clean Al(111), etch step XeF2(g) → F (on 1 Al) + XeF (on 1 Al) (XeF2 breaking its Xe-F bond), 1.10 nm² cell by RPBE//r²SCAN+rVV10 (remark: not checked against measurements) → ΔE from the separated reactants to the product -2.68 eV
Pca2_1 HfO2:(Al,Ce) with 6.25% Al and 3.12% Ce on the cation sublattice and 1.56% charge-compensating V_O on the O sublattice, stress-free, one quasi-random Hf29Al2CeO63 cell by HSE06 on r²SCAN+rVV10 geometries (remark: not checked against measurements) → calculated E_gap (counting any defect levels) 3.47 eV
bare Pt(111), reaction MoO2Cl2 → MoO2Cl* + Cl*, 1.07 nm² cell, gas at 10 Pa by transition-state theory on r²SCAN+rVV10 (remark: this method missed its lab check on sticking probabilities; a higher saddle may lie on the way; a lower path may exist; its electronic state is in doubt; the adsorbed molecule has a nearly broken bond) → kB T² d ln k/dT for the reaction from the adsorbed state at 250 °C 0.12 eV, log10 of the forward prefactor in s⁻¹ at 250 °C, with the adsorbed state as the initial state 13.2, log10[k(250 °C)/s⁻¹] for the adsorbed precursor state reacting 12.0, log10 of the gross forward rate per site in s⁻¹ at 250 °C, not corrected for the reverse reaction 4.2
ion-pair dissociation of gaseous SF into S⁺ and F⁻ by electron impact by CCSD(T)//ωB97X-D3(BJ) (remark: not checked against measurements) → reaction threshold energy from thermochemistry at 0 K 10.45 eV
•N≡Si2Ga center near the Si3N4 interface with polar GaN surfaces, 1.5 Å into the amorphous Si3N4 from interface 1, the Ga face, (0001), of GaN against Si3N4, total charge 0, reaction: N-H + H′2 → N-H′ + HH′ by r²SCAN (remark: one path at one site in one model; not checked against measurements) → forward energy barrier 1.45 eV, energy of the transition state relative to the final state 1.45 eV, energy change of the reaction (products minus reactants) 0.00 eV
InGaZnO4 in the amorphous phase, O atom (bonded to 1 In and 2 Ga at 1.85 to 2.10 Å) (the higher in coupling of 2 such), defect-free, quenched sample 2 by r²SCAN (remark: such values missed their lab check; a learned potential made the glass) → electric quadrupole coupling constant C_Q of the O-17 nucleus 5.18 MHz, η (EFG) 0.25
otherwise uncovered silicon (001) surface with 2×1 periodicity, reaction I* + H* → HI(g) (recombinative desorption) at the two atoms of one dimer (Si-I and Ge-H), 2.36 nm² cell by r²SCAN+rVV10 (remark: this method missed its lab check on barriers; no saddle was found) → activation barrier 2.59 eV
bare WC(0001), ending in W, MoCl5 adsorbed on a full inhibitor layer of aniline (bound by aniline → C6H6N* + ½ H2; 3.4 per nm²), 0.88 nm² cell by transition-state theory on rev-vdW-DF2//r²SCAN+rVV10 (remark: not checked against measurements; each molecule is taken to wait as the bound ion; the adsorbed precursor is ionized, so this holds only at about one per cell; with estimated vibrations) → Arrhenius desorption activation energy of the intact molecule at 400 °C 1.88 eV, log10 of the molecular desorption rate constant in s⁻¹ at 250 °C -1.3, log10 of the molecular desorption rate constant in s⁻¹ at 400 °C 2.8, log10 of the molecular desorption rate constant in s⁻¹ at 550 °C 5.3